- B8 BaO: r2SCAN+D3(BJ) calculated width of the largest electronic gap close to EF 2.906 eV, calculated energy gap between occupied and unoccupied states 2.906 eV [lab value: BaO (rocksalt, Fm-3m): band gap = 4.0 eV]
- Mg5AgZn2 [I4/mcm, No. 140], cadmium dopant on a zinc site, 25% Cd: r2SCAN+SOC average DOS within approximately ±0.4 eV of the Fermi level 0.305 states/eV per atom